First-principles data

Q: What does r²SCAN give for La3CoInS7 (space group #173)?
A: The number of electrons in occupied 5d states per La atom is 1.7, the number of electrons in occupied 4f states per La atom is 0.2, the centroid of the occupied La 4f PDOS (E_VBM = 0) is -1.62 eV, the number of electrons in occupied 3d states per Co atom is 7.4, the centroid of the occupied Co 3d PDOS (E_VBM = 0) is -2.44 eV and the number of electrons in occupied 5s states per In atom is 0.9.